Calculated properties

Compound, Symmetry, System, Method, Remark, Result, experiment
PuCo₂, Fd3̄m, -, LDA, doubtful, average DOS within approximately ±0.2 eV of the Fermi level 2.466 states/eV per atom; spin polarisation of the electronic states near the Fermi level 68.55 %; largest local spin magnetic moment μ_spin 4.304 μ_B, -
CaMgAuSi₂, I4̄m2, using the SrMgAuSi₂ cell parameters, r2SCAN, -, average DOS within approximately ±0.2 eV of the Fermi level 0.211 states/eV per atom; G_VRH 41.15 GPa; E_VRH 101.0 GPa; C11 115.7 GPa; C12 21.84 GPa; C13 36.07 GPa, -
Fe2Pt7, P-31m, "+1.5% uniaxial strain along [0001], other dimensions held", PBEsol, -, average DOS within approximately ±0.2 eV of the Fermi level 0.944 states/eV per atom; spin polarisation of the electronic states near the Fermi level -23.96 %; largest local spin magnetic moment μ_spin 3.112 μ_B; magneto-crystalline anisotropy energy per atom (positive values indicate an easy axis) -0.465 meV per atom; MAE per unit volume (positive for easy-axis anisotropy) -5.093 MJ/m³; orbital magnetic moment μL of the most magnetic species 0.080 μ_B, -
HfNbGaC, P6̄m2, using the TiNbGaC cell parameters, r2SCAN, -, average DOS within approximately ±0.2 eV of the Fermi level 0.226 states/eV per atom; G_VRH 137.1 GPa; E_VRH 346.8 GPa; C11 416.5 GPa; C12 158.9 GPa; C13 170.5 GPa, -
Y₂CoIr₂Ni, C2/m, -, LDA, -, average DOS within approximately ±0.2 eV of the Fermi level 0.938 states/eV per atom, -
CaIrO3-type iron sesquioxide, -, under biaxial strain of +1.2% in the (010) plane, r2SCAN, -, average DOS within approximately ±0.2 eV of the Fermi level 0.208 states/eV per atom; spin polarisation of the electronic states near the Fermi level 65.46 %; largest local spin magnetic moment μ_spin 4.123 μ_B; energy relative to the unstrained structure 2.593 meV per atom; average in-plane stress (σxx + σyy)/2 (tensile > 0) 4.102 GPa, "unstrained Fe2O3 (α, corundum, R-3c): ordered moment = 5 μB (for Fe)"
TaCo2Ni, I-4m2, +4.5% shear strain between [100] and [001], HISS, -, average DOS within approximately ±0.2 eV of the Fermi level 0.303 states/eV per atom; spin polarisation of the electronic states near the Fermi level -24.38 %; largest local spin magnetic moment μ_spin 2.208 μ_B, -
GeSi2, Cmcm, -, PBEsol, -, average DOS within approximately ±0.2 eV of the Fermi level 0.430 states/eV per atom, -
MnCu₃Zn₄, P4/mmm, -, r2SCAN+SOC, -, average DOS within approximately ±0.2 eV of the Fermi level 0.367 states/eV per atom; largest local spin magnetic moment μ_spin 3.391 μ_B; maximum on-site orbital magnetic moment (absolute value) 0.005 μ_B, -
Y₄Rh₃Pt, P4/mmm, under biaxial strain of +3% in the (110) plane, PBEsol, -, average DOS within approximately ±0.2 eV of the Fermi level 0.510 states/eV per atom; average in-plane stress (σxx + σyy)/2 (tensile > 0) 4.922 GPa, -
PtPd₃Ni₂Si₃, Amm2, under biaxial strain of -0.75% in the (001) plane, revTPSS, -, average DOS within approximately ±0.2 eV of the Fermi level 0.231 states/eV per atom, -
HfNb₄C₅, R3̄m, -, vdW-DF3-opt2, -, average DOS within approximately ±0.2 eV of the Fermi level 0.287 states/eV per atom, -
Pt₅Au, P6̄2m, using the Pt₅Cu cell parameters, optB88-vdW, -, average DOS within approximately ±0.2 eV of the Fermi level 1.701 states/eV per atom, -
PdPt5, C2/m, -1.5% uniaxial strain along [010], PBEsol, -, average DOS within approximately ±0.2 eV of the Fermi level 1.752 states/eV per atom; energy relative to the unstrained structure 2.587 meV per atom; uniaxial stress (tension positive) -4.043 GPa, -
Hf3Ti3CoSb2, P-62m, on the lattice of Hf3Zr3CoSb2, LDA, -, average DOS within approximately ±0.2 eV of the Fermi level 0.872 states/eV per atom, -
Sc₅Co₄Ga, P4/mmm, uniaxially strained by +1.6% along [100], PBEsol, -, average DOS within approximately ±0.2 eV of the Fermi level 0.520 states/eV per atom; spin polarisation of the electronic states near the Fermi level 11.76 %; largest local spin magnetic moment μ_spin 0.378 μ_B; energy relative to the unstrained structure 1.438 meV per atom; uniaxial stress (tension positive) 2.056 GPa, -
RhPd, I4₁/amd, uniaxially strained by +2% along [001], PBEsol, -, average DOS within approximately ±0.2 eV of the Fermi level 1.736 states/eV per atom; average band velocity magnitude at EF 3.060 10⁵ m/s; energy relative to the unstrained structure 3.805 meV per atom; uniaxial stress (tension positive) 4.369 GPa, -
CrFe3Te4, P-43m, -, v2-sregTM, -, average DOS within approximately ±0.2 eV of the Fermi level 1.021 states/eV per atom; spin polarisation of the electronic states near the Fermi level -65.89 %; largest local spin magnetic moment μ_spin 2.509 μ_B, -
Cu₆Ge, R3̄m, under 4 GPa, PBEsol, -, average DOS within approximately ±0.2 eV of the Fermi level 0.284 states/eV per atom, -
MnRuBr₆, C2/m, -, MVS, -, average DOS within approximately ±0.2 eV of the Fermi level 0.306 states/eV per atom; spin polarisation of the electronic states near the Fermi level -29.58 %; largest local spin magnetic moment μ_spin 4.492 μ_B, -
VPt₂Ge, I4/mmm, -, PBEsol, not the ground state, average DOS within approximately ±0.2 eV of the Fermi level 0.708 states/eV per atom; average band velocity magnitude at EF 4.049 10⁵ m/s; spin polarisation of the electronic states near the Fermi level 17.55 %; largest local spin magnetic moment μ_spin 1.125 μ_B, -
Pb₂Si₂CGe₃, Cmm2, -, SOGGA, -, average DOS within approximately ±0.2 eV of the Fermi level 0.366 states/eV per atom, -
Ga₃AlAsBi₃, Pmm2, -, rSCAN, -, average DOS within approximately ±0.2 eV of the Fermi level 0.032 states/eV per atom, -
VNi₂Si₂, I4/mmm, -, SCAN, -, average DOS within approximately ±0.2 eV of the Fermi level 0.318 states/eV per atom; spin polarisation of the electronic states near the Fermi level -54.41 %; largest local spin magnetic moment μ_spin 1.104 μ_B, -
NiAl2Se4, C2/m, -, BEEF-vdW, not the ground state; doubtful, average DOS within approximately ±0.2 eV of the Fermi level 0.519 states/eV per atom, -
Ni₃Pd, I4/mmm, -, HSE06, "doubtful: the run may have ended in a false, metastable or unconverged electronic or spin state", average DOS within approximately ±0.2 eV of the Fermi level 0.392 states/eV per atom; spin polarisation of the electronic states near the Fermi level -44.46 %; largest local spin magnetic moment μ_spin 1.062 μ_B, -
Mn5Co, P-62m, +1.5% shear strain between [0001] and [11-20], rSCAN, -, average DOS within approximately ±0.2 eV of the Fermi level 1.172 states/eV per atom, -
NiPd₂Sn₄, Cm, -, LDA, -, average DOS within approximately ±0.2 eV of the Fermi level 0.392 states/eV per atom, -
BaBiN₃, Pm3̄m, using the BaBiO₃ cell parameters, HSE12, -, average DOS within approximately ±0.2 eV of the Fermi level 0.790 states/eV per atom; C11 218.9 GPa; C12 37.94 GPa; C44 -56.85 GPa, -
WSb₂, I4/mcm, -, PBEsol, -, average DOS within approximately ±0.2 eV of the Fermi level 0.659 states/eV per atom; ΔE relative to Pnnm -93.31 meV per atom, -
Sr2Pt4AgSb3, P-4m2, -, LDA, doubtful, average DOS within approximately ±0.2 eV of the Fermi level 0.394 states/eV per atom, -
Mg2Au2Ga, Immm, "+3% biaxial strain in the (010) plane, other dimensions held", PBEsol, -, average DOS within approximately ±0.2 eV of the Fermi level 0.312 states/eV per atom; energy relative to the unstrained structure 17.07 meV per atom; average in-plane stress (σxx + σyy)/2 (tensile > 0) 4.632 GPa, -